| formula | case | method | remark | result |
|---|---|---|---|---|
| CH3CC adsorbed on Ru(0001) already carrying 3.9 N adatoms per square nanometre | 1.02 nm² cell | rev-vdW-DF2 | the search may have missed a lower arrangement of the layer | d(C_ads–Ru_surf), shortest 1.94 Å; maximum C-C bond length within the adsorbate 1.49 Å; intramolecular C–H bond length of the adsorbed species 1.10 Å |
| Ru/Si-terminated CsCl-structured RuSi(110) with adsorbed cyclo[C(CHCH3)CHCHCHCH] | - | rev-vdW-DF2 | - | d(C_ads–Ru_surf), shortest 2.30 Å; maximum C-C bond length within the adsorbate 1.49 Å |
| SiMe3(OMe) adsorbed on bare RuO2(110) | coverage 0.85 per nm², intact | r²SCAN+rVV10 | the slab's magnetism is unchecked; the slab's magnetism is probably much exaggerated; at best metastable, as a reacted form is lower in r2SCAN+rVV10 | length of the shortest adsorbate-to-surface C-Ru bond 2.59 Å; length of the shortest adsorbate-to-surface O-Ru bond 2.18 Å; largest change in Si-O bond length on adsorption 0.061 Å; largest change in C-O bond length on adsorption 0.034 Å; largest change in Si-C bond length on adsorption -0.013 Å |